r2SCAN meta-GGA run on Al₀.₉Nb₀.₁O₁.₆/GaN interface (remark: a learned potential made the glass) finished: density of the insulating layer = 3.09 g/cc, insulator ε∞ = 2.83
r2SCAN meta-GGA run on ZrO₁.₄₅N₀.₃₆/4H-SiC interface (remark: a learned potential made the glass) finished: density of the insulating layer = 5.31 g/cc, insulator ε∞ = 5.25
r2SCAN meta-GGA run on Al₂Hf₂O₇/GaN interface (remark: a learned potential made the glass) finished: density of the insulating layer = 6.54 g/cc, insulator ε∞ = 3.52
r2SCAN meta-GGA run on Si₀.₉Ca₀.₁O₁.₉/GaN interface (remark: a learned potential made the glass) finished: density of the insulating layer = 2.31 g/cc, insulator ε∞ = 2.21
r2SCAN meta-GGA run on amorphous ZrO2 on GaN (remark: a learned potential made the glass) finished: density of the insulating layer = 5.26 g/cc, insulator ε∞ = 4.53
r2SCAN meta-GGA run on Zr₀.₇Be₀.₃O₁.₇/4H-SiC interface (remark: a learned potential made the glass) finished: density of the insulating layer = 4.81 g/cc, insulator ε∞ = 4.16
r2SCAN meta-GGA run on Ti₀.₈Ta₀.₂O₂.₁/GaN interface (remark: a learned potential made the glass) finished: density of the insulating layer = 4.24 g/cc, insulator ε∞ = 4.57
r2SCAN meta-GGA run on Ga₀.₉Hf₀.₁O₁.₅₅/GaN interface (remark: a learned potential made the glass) finished: density of the insulating layer = 5.55 g/cc, insulator ε∞ = 3.50
r2SCAN meta-GGA run on amorphous Al0.9Sn0.1O1.13N0.28 on GaN (remark: a learned potential made the glass) finished: density of the insulating layer = 3.34 g/cc, insulator ε∞ = 3.22
r2SCAN meta-GGA run on Ga₀.₈Si₀.₂O₁.₆/GaN interface (remark: a learned potential made the glass) finished: density of the insulating layer = 4.23 g/cc, insulator ε∞ = 2.98
r2SCAN meta-GGA run on La₀.₉Si₀.₁O₁.₅₅/GaN interface (remark: a learned potential made the glass) finished: density of the insulating layer = 5.86 g/cc, insulator ε∞ = 4.00
r2SCAN meta-GGA run on Al₀.₅Ta₀.₅O₁.₂₂N₀.₅₂/4H-SiC interface (remark: a learned potential made the glass) finished: density of the insulating layer = 5.92 g/cc, insulator ε∞ = 4.11
r2SCAN meta-GGA run on La₀.₆Y₀.₄O₁.₅/4H-SiC interface (remark: a learned potential made the glass) finished: density of the insulating layer = 5.68 g/cc, insulator ε∞ = 4.06
r2SCAN meta-GGA run on Sc₀.₈Sn₀.₂O₁.₆/4H-SiC interface (remark: a learned potential made the glass) finished: density of the insulating layer = 4.16 g/cc, insulator ε∞ = 3.98
r2SCAN meta-GGA run on Sc₀.₇Sn₀.₃O₁.₆₅/4H-SiC interface (remark: a learned potential made the glass) finished: density of the insulating layer = 4.47 g/cc, insulator ε∞ = 3.98
r2SCAN meta-GGA run on Al₂O₃/GaN interface (remark: a learned potential made the glass) finished: density of the insulating layer = 2.84 g/cc, insulator ε∞ = 2.61